| Crystal | Space group | Method | Result |
|---|---|---|---|
| La₆Ir₂In | C2/m, #12 | r2SCAN meta-GGA | ρλ product along the least favorable axis 33.0 ×10⁻¹⁶ Ω m² |
| Mn₄AuGaN₂ | P-6m2, #187 | r2SCAN meta-GGA | N(EF) 0.43 per eV per atom |